## YAlO3 (I4/mcm)
PBE results
crystal density: 5.284 g cm⁻³
nearest-neighbor distance averaged over all atoms: 1.979 Å
a-axis length: 5.250 Å
lattice parameter c: 7.474 Å
shortest interatomic distance involving Al: 1.869 Å
lab value: YAlO3 (perovskite, Pnma): density = 5.35 g/cm³ (from unit-cell volume)

## tetragonal CsPb2Cl5 (I4/mcm), at the lattice parameters of CsPb2Br5
PBEsol+D3 results
electron effective mass: 0.76 m₀

## PdNi3Si4 (Pm), +3.6% uniaxial strain along [001]
GFN1-xTB (tight binding) results
remark: doubtful: it relaxed to a cell whose proportions differ from the given one's by over 8%
mean atomic volume: 14.5 Å^3/atom

## silver niobate (Fd-3m)
PET-MAD-S 1.6+D3(BJ) (machine-learned potential) results
bulk elastic modulus: 117 GPa